DFT results

cubic platinum dialuminide (space group Fm-3m), fluorite structure, (111)[11-2] shear, other stress components relaxed by r²SCAN → length of the most stretched Al–Al bond at 0% shear strain 2.949 Å, length of the most stretched Al–Al bond at 1.4% shear strain 2.965 Å, length of the most stretched Al–Al bond at 3.5% shear strain 2.990 Å, length of the most stretched Al–Al bond at 7% shear strain 3.037 Å, length of the most stretched Al–Al bond at 10.5% shear strain 3.091 Å, length of the most stretched Al–Al bond at 14% shear strain 3.163 Å
cubic scandium trialuminide (space group Pm-3m), L1_2, 8 GPa constant pressure, tensile load along [100], other stress components relaxed, stress and strain referenced to the state under pressure by r²SCAN (remark: past the first instability in r2SCAN) → d(Al–Al) (most elongated Al–Al bond, tensile strain ε = 32.5%) 3.255 Å, d(Al–Al) (most elongated Al–Al bond, tensile strain ε = 35%) 3.291 Å, d(Al–Al) (most elongated Al–Al bond, tensile strain ε = 37.5%) 3.329 Å, d(Al–Al) (most elongated Al–Al bond, tensile strain ε = 40%) 3.369 Å, d(Al–Al) (most elongated Al–Al bond, tensile strain ε = 42.5%) 3.408 Å, d(Al–Al) (most elongated Al–Al bond, tensile strain ε = 45%) 3.448 Å